Computed values

Calculations on In5AlP4As2 (P3m1) with DFT-r2SCAN yield a directionally averaged hole effective mass (harmonic mean) of 0.216 mₑ. Calculations on WIn2PO8 (Cmmm) with DFT-r2SCAN (remark: without LO-TO splitting) yield a highest phonon wavenumber at q = 0 (without LO–TO splitting) of 863 cm-1. Calculations on BaAuSn (P-6m2) with SevenNet-0 (machine-learned potential) yield a ΔE_f of -0.77 eV/atom. With AM05, we obtain for NbN (Cm) an electronic DOS in a window of about ±0.2 eV centered on the Fermi energy of 0.389 states/eV per atom and a Fermi-surface average of v_F of 2.536 10⁵ m/s. Calculations on Ti4GaC2Se (P-6m2) with DFT-HSE06 yield a calculated E_gap of 0.00 eV. With DFT-PBEsol, we obtain for Cd3In2O6 (R3m) a G_H of 24.83 GPa, a Hill-averaged Young's modulus of 69.91 GPa, an elastic modulus C11 of 166.7 GPa, an elastic modulus C12 of 125.0 GPa, an elastic modulus C13 of 92.83 GPa and an elastic modulus C33 of 182.6 GPa. Calculations on Zr8Fe3Ge (P422) with DFT-PBEsol yield an electronic DOS in a window of about ±0.4 eV centered on the Fermi energy of 1.317 states/eV per atom, a spin polarization near the Fermi level of -3.14 %, a G_H of 25.59 GPa, a Hill-averaged Young's modulus of 71.38 GPa, an elastic modulus C11 of 163.8 GPa and an elastic modulus C12 of 104.3 GPa. With GW (G0W0@r2SCAN), we obtain for Ca2ZnO3 (Pnma) a calculated direct band gap of 4.914 eV.